Task: estimate the GGA-PBEsol result for beta-Sn (I41/amd).
Answer: lattice constant a 5.810 Å, lattice constant c 3.172 Å, density 7.363 g/cm³, mean distance to the nearest neighbour 3.011 Å, shortest distance from Sn to its first shell of neighbours 3.011 Å and longest distance from Sn to its first shell of neighbours 3.172 Å
As measured, Sn (I41/amd) has a = 5.83, c = 3.18 Å (β) and a density of 7.29 g/cm³ (white tin, 288 K).

Task: estimate the GGA-PBEsol result for Co3Ni3Cd2N2 (Pmmm) (+3% uniaxial strain along [100]).
Answer: lattice constant a 3.843 Å, lattice constant b 3.761 Å, lattice constant c 7.631 Å, density 9.118 g/cm³, mean distance to the nearest neighbour 2.053 Å and shortest distance from N to its first shell of neighbours 1.881 Å

Q: What does r²SCAN give for Si2GeSn (P-4m2) ((110) plane strained biaxially by -0.5%)?
A: The lattice constant a is 4.079 Å, the lattice constant c is 5.771 Å, the density is 4.280 g/cm³, the mean distance to the nearest neighbour is 2.469 Å, the shortest distance from Sn to its first shell of neighbours is 2.562 Å and the longest distance from Sn to its first shell of neighbours is 2.562 Å.

Q: What does GGA-PBEsol give for MgAgHgSn (F-43m)?
A: The lattice constant a is 6.964 Å, the density is 8.881 g/cm³ and the mean distance to the nearest neighbour is 3.015 Å.